Simulation summary

Within PBEsol, AlSnGe2C3N (Pm) is found to have an ω_max(Γ) of the simulation cell of 778.6 1/cm and an excess enthalpy over a mechanical mixture of Pm AlSn3C3N and Pm AlGe3C3N of 46.74 meV atom⁻¹.
Within HSE06, ordered Al2Se1.5S1.5 (P1) is found to have an ω_max(Γ) of the simulation cell of 449.7 1/cm and an excess enthalpy over a mechanical mixture of Cc Al2Se3 and Cc Al2S3 of 5.468 meV atom⁻¹.
K2TlGaSe6 (Cm) was studied in LDA, where its ω_max(Γ) of the simulation cell equals 198.2 1/cm.
Within PET-OMat-S (machine-learned potential), GeNb2GaSb2 (P-4m2) is found to have an ω_max(Γ) of the simulation cell of 234.4 1/cm.
Within HSE06, CsRb4I4Cl (Immm) is found to have an ω_max(Γ) of the simulation cell of 99.51 1/cm and an excess enthalpy over a mechanical mixture of Immm CsRb4I5 and Immm CsRb4Cl5 of 13.11 meV atom⁻¹.
Li2PbGeSeS3 (Cm) was studied in HSE06, where its ω_max(Γ) of the simulation cell equals 394.7 1/cm and its excess enthalpy over a mechanical mixture of I-42m Li2PbGeSe4 and I-42m Li2PbGeS4 equals 2.089 meV atom⁻¹.
cubic monostrontium ruthenate (Pm-3m) was studied in MACE-MPA-0 (machine-learned potential), where its ω_max(Γ) of the simulation cell equals 670.6 1/cm.
Within HSE06, RbKTl2BrCl3 (Pm) is found to have an ω_max(Γ) of the simulation cell of 140.4 1/cm and an excess enthalpy over a mechanical mixture of P2/m RbKTl2Cl4 and P2/m RbKTl2Br4 of 1.628 meV atom⁻¹.